First-principles data

Formula  Space group  Case  Theory  Remark  Result
hydrogenated amorphous silicon, with 10% H (modelled as H12Si108)  -  one CO molecule, at one cell's lowest site, centred 2.88 Å from the nearest atom of the undisturbed glass, closest contact C to Si 2.62 Å  r2SCAN on r2SCAN+rVV10 geometries  not checked against measurements; a learned potential made the glass; for the intact gas, which may also react with the glass  insertion energy (from the gas phase, negative when bound) 0.50 eV
CoAl  Pm-3m  free-standing 0.66 nm diameter [110] nanowire, 12 atoms per repeat, as Al6Co6  DFT-PBEsol  this method missed its lab check on elements' work functions  work function Φ 4.36 eV